Simulation summary

Calculations on Hf3 N4 Sc1 in No. 221 with WC (remark: doubtful: it includes the strain energy of another functional's geometry) yield an energy of mixing from HfN and ScN in the Fm-3m structure of -54.64 meV/atom.